DFT results

crystal	space group	theory	result
MnAsO4	P21/c	r²SCAN+U	D_calc 5.45 g/cm^3
Ta6Mn3O11	No. 164	r²SCAN+U	D_calc 10.06 g/cm^3; ΔE vs. competing phases 98 meV/atom
scheelite-type ZnSrF4	-	PBE	D_calc 4.19 g/cm^3; ΔE vs. competing phases -3 meV/atom; atomization energy per atom 4.34 eV/atom
Ca2SrSe2S	No. 107	vdW-DF-cx	D_calc 3.79 g/cm^3
CuRbH2	No. 15	r2SCAN	D_calc 3.60 g/cm^3; atomization energy per atom 2.52 eV/atom
MoTiLaSrO6	No. 4	r2SCAN	D_calc 6.17 g/cm^3; atomization energy per atom 6.45 eV/atom
PdOsRe6	No. 187	r2SCAN	D_calc 20.19 g/cm^3; ΔE vs. competing phases 17 meV/atom; atomization energy per atom 7.23 eV/atom; D(EF) 0.75 per eV per atom
MnNiBeO4	No. 91	r²SCAN+U	D_calc 5.08 g/cm^3; ΔE vs. competing phases 88 meV/atom